r2SCAN run on LaCuMgSe3 (P21/m), (001) surface, ending in Se over MgSe, from the bulk band edges finished: ionization potential = 5.10 eV
HSE06 run on manganese(III) hydrogen diphosphate (100) surface (P21/c, No. 14), terminated by Mn over half a plane of O, half a plane of O and PO, from the bulk band edges finished: ionization potential = 8.72 eV
r2SCAN+rVV10 run on magnesium mercury selenide MgHg2Se3 (Imm2, No. 44), (010) surface plane, terminated by HgSe over MgSe, from the bulk band edges finished: ionization potential = 6.07 eV
HSE06 run on C10H8N6Se2Zn (130) surface (Cmce, No. 64), terminated by H over H (out of HSe), C (out of C4H2N), C, CH (out of C4H2N), H, N, HSe, C3HN (out of C4H2N), N, C, C2H2N (out of C4H2N), H, N, Zn, N and HSe, from the bulk band edges finished: ionization potential = 5.96 eV
r2SCAN run on calcium ruthenium oxide Ca2Ru3O8 (C2/m, No. 12), (100) surface plane, terminated by Ca over 2 O, from the bulk band edges finished: ionization potential = 2.88 eV
r2SCAN run on calcite-type gallium orthoborate (10-11) surface, terminated by half a plane of Ga over O, from the bulk band edges finished: ionization potential = 8.84 eV
r2SCAN run on calcium zinc nitride Ca2ZnN2 (I4/mmm, No. 139), (110) surface plane, terminated by Ca2ZnN2 over Ca2ZnN2, from the bulk band edges finished: ionization potential = 3.62 eV
HSE06 run on Cu1 Ga1 S1 Se1 (11-1) surface (Cc, No. 9), terminated by Cu over S, from the bulk band edges finished: ionization potential = 5.80 eV
HSE06 run on O7 P2 V1 Zn1 (110) surface (P21/c, No. 14), terminated by O over O and ZnVO5, from the bulk band edges finished: ionization potential = 5.20 eV
HSE06 run on orthorhombic SrPbO3 (Pnma), (100) surface, ending in 2 O over SrO, from the bulk band edges finished: ionization potential = 7.15 eV
HSE06 run on thallium chloride TlCl2 (I41/a, No. 88), (112) surface plane, terminated by Cl over 2 Cl, from the bulk band edges finished: ionization potential = 7.81 eV
HSE06 run on brownmillerite Sr2In2O5 (110) surface, terminated by half a plane of In over O, from the bulk band edges finished: ionization potential = 4.34 eV
HSE06 run on double perovskite La2MgPtO6 (111) surface, terminated by O over 3 O, from the bulk band edges finished: ionization potential = 6.39 eV
r2SCAN+rVV10 run on barium arsenide Ba3As14 (P21/c, No. 14), (011) surface plane, terminated by As over half a plane of As, Ba, As, As and 2 As, from the bulk band edges finished: ionization potential = 4.88 eV
r2SCAN+rVV10 run on magnesium mercury selenide MgHg3Se4 (P-43m, No. 215), (100) surface plane, terminated by half a plane of Hg over 2 Se, from the bulk band edges finished: ionization potential = 5.64 eV
HSE06 run on CsGaTe2 (C2/c), (001) surface, ending in 2 Te over Cs, from the bulk band edges finished: ionization potential = 4.63 eV
r2SCAN run on distrontium diphosphate (001) surface (Pnma, No. 62), terminated by O (out of 3 O) over P, O, 2 O (out of 3 O) and Sr, from the bulk band edges finished: ionization potential = 8.67 eV
r2SCAN run on potassium strontium uranium oxide K4SrU3O12 (Im-3m, No. 229), (100) surface plane, terminated by O over SrU3O8, from the bulk band edges finished: ionization potential = 5.68 eV
r2SCAN+U run on Al1 Fe1 O5 P1 (010) surface (P21/c, No. 14), terminated by O over AlO2, from the bulk band edges finished: ionization potential = 6.91 eV
r2SCAN run on H2 I2 O3 Pb3 (001) surface (C2/m, No. 12), terminated by I over Pb, from the bulk band edges finished: ionization potential = 6.41 eV
r2SCAN+rVV10 run on TlF (Pbcm), (001) surface, ending in TlF over TlF, from the bulk band edges finished: ionization potential = 6.00 eV
r2SCAN run on monoclinic praseodymium aluminium borate (11-1) surface, terminated by O over 2 O, from the bulk band edges (remark: 4f levels left out) finished: ionization potential = 7.41 eV
HSE06 run on barium bismuth oxide Ba2Bi2O5 (P21/c, No. 14), (10-1) surface plane, terminated by BaO over Bi, from the bulk band edges finished: ionization potential = 4.50 eV
r2SCAN+U run on BaSrMnWO6 (F-43m), (100) surface, ending in MnWO4 over O, from the bulk band edges finished: ionization potential = 5.09 eV
r2SCAN+rVV10 run on As1 Ga4 Sb3 (110) surface (I-42m, No. 121), terminated by Ga over 2 Sb, from the bulk band edges finished: ionization potential = 4.78 eV
r2SCAN+rVV10 run on thallium aluminum iodide TlAlI4 (P21/c, No. 14), (010) surface plane, terminated by I (out of AlI2) over I, AlI (out of AlI2) and I, from the bulk band edges finished: ionization potential = 6.62 eV
r2SCAN run on S1 Se2 Zn3 (101) surface (Cc, No. 9), terminated by S1 Se2 Zn3 over S1 Se2 Zn3, from the bulk band edges finished: ionization potential = 6.04 eV
r2SCAN run on indium(II) oxide (101) surface (I4/mmm, No. 139), terminated by O over In, from the bulk band edges finished: ionization potential = 5.23 eV
r2SCAN run on inverse spinel copper(II) gallate (101) surface (Imma, No. 74), terminated by half a plane of Cu over Ga, from the bulk band edges finished: ionization potential = 5.40 eV
HSE06 run on strontium tungsten oxide Sr2WO5 (C2/c, No. 15), (001) surface plane, terminated by half a plane of O over Sr, from the bulk band edges finished: ionization potential = 5.43 eV
HSE06 run on magnesium beryllium telluride MgBeTe2 (I-42d, No. 122), (101) surface plane, terminated by half a plane of Te over Mg, from the bulk band edges finished: ionization potential = 6.44 eV
r2SCAN run on cobalt tin telluride Co2Sn3Te3 (R-3, No. 148), (11-20) surface plane, terminated by half a plane of Te over Sn3Te2, from the bulk band edges finished: ionization potential = 4.74 eV